Simulation summary

Task: estimate the r2SCAN+rVV10 result for PdSi₅P₄ [I-4].
Answer: formation energy -0.22 eV per atom

Q: What does r2SCAN+rVV10 give for Ti7C4O4 [P-3m1]?
A: The formation energy is -1.95 eV per atom.

Q: What does r2SCAN give for ScZr2Co3 [P-3m1]?
A: The formation energy is -0.34 eV per atom.

Q: What does HSE06 give for BeLiAs [Pnma]?
A: The formation energy is -0.56 eV per atom.